Calculated properties

Task: estimate the r²SCAN result for tetragonal SrZn(CO3)2 [P-4n2, tetragonal].
Answer: ε_∞ 2.57, lowest optical phonon frequency at Γ 37 cm-1 and maximum zone-center phonon frequency with LO-TO splitting 1637 cm-1